DFT results

Al$_{2}$ScCu$_{3}$O$_{6}$ in C2/m by PET-OMAD-S (machine-learned potential) → G$_{VRH}$ 72.98 GPa, aggregate Young's modulus Y (VRH) 190.8 GPa, largest normal-mode wavenumber at the simulation cell's Brillouin-zone center 729.4 cm⁻¹, ΔH$_{mix}$ relative to CuAlO$_{2}$ (R$\bar{3}$m) and CuScO$_{2}$ (R$\bar{3}$m) 29.35 meV atom⁻¹, ν (Hill average) 0.307, polycrystalline longitudinal elastic wave velocity v$_{l}$ 7.269 km s⁻¹
Zn$_{2}$LaBaSi$_{2}$ in P$\bar{3}$m1 by SevenNet-l3i5 (machine-learned potential) → G$_{VRH}$ 23.81 GPa, aggregate Young's modulus Y (VRH) 62.53 GPa, C$_{11}$ 103.9 GPa, C$_{12}$ 41.58 GPa, C$_{13}$ 38.95 GPa, C$_{33}$ 67.24 GPa
Au2AgZn in P4/mmm by MACE-MPA-0 (machine-learned potential) → G$_{VRH}$ 19.57 GPa, aggregate Young's modulus Y (VRH) 55.26 GPa, C$_{11}$ 113.8 GPa, C$_{12}$ 95.75 GPa, C$_{13}$ 101.9 GPa, C$_{33}$ 114.0 GPa
Sn$_{3}$Rh$_{3}$Zr$_{3}$LiNa$_{2}$ in Imm2 by MACE-MPA-0 (machine-learned potential) → G$_{VRH}$ 55.79 GPa, aggregate Young's modulus Y (VRH) 143.9 GPa, largest normal-mode wavenumber at the simulation cell's Brillouin-zone center 431.4 cm⁻¹, ΔH$_{mix}$ relative to LiZrRhSn (F$\bar{4}$3m) and NaZrRhSn (F$\bar{4}$3m) 3.585 meV atom⁻¹, ν (Hill average) 0.290, polycrystalline longitudinal elastic wave velocity v$_{l}$ 4.939 km s⁻¹
ordered MgGeAs$_{1.5}$P$_{0.5}$ in C2 by PET-OMAD-S (machine-learned potential) → G$_{VRH}$ 25.64 GPa, aggregate Young's modulus Y (VRH) 66.95 GPa, largest normal-mode wavenumber at the simulation cell's Brillouin-zone center 354.6 cm⁻¹, ΔH$_{mix}$ relative to MgGeP$_{2}$ (I$\bar{4}$2d) and MgGeAs$_{2}$ (I$\bar{4}$2d) 1.157 meV atom⁻¹, ν (Hill average) 0.306, polycrystalline longitudinal elastic wave velocity v$_{l}$ 4.844 km s⁻¹
Cu$_{5}$Nb in Cmmm by MACE-MPA-0 (machine-learned potential) → G$_{VRH}$ 34.75 GPa, aggregate Young's modulus Y (VRH) 97.10 GPa, ν (Hill average) 0.397, polycrystalline longitudinal elastic wave velocity v$_{l}$ 4.847 km s⁻¹, polycrystalline transverse sound velocity 2.003 km s⁻¹, Debye temperature (elastic) 286.1 K
ordered Ti$_{0.25}$Hf$_{0.75}$S$_{1.25}$Se$_{0.75}$ in P3m1 by rVV10 → G$_{VRH}$ 20.34 GPa, aggregate Young's modulus Y (VRH) 51.65 GPa, C$_{11}$ 121.3 GPa, C$_{12}$ 26.28 GPa, C$_{13}$ 11.91 GPa, C$_{33}$ 41.73 GPa
W$_{4}$C$_{3}$ in R3m by PET-OMat-S (machine-learned potential) → G$_{VRH}$ 115.6 GPa, aggregate Young's modulus Y (VRH) 311.3 GPa, C$_{11}$ 483.0 GPa, C$_{12}$ 237.8 GPa, C$_{13}$ 283.2 GPa, C$_{33}$ 477.5 GPa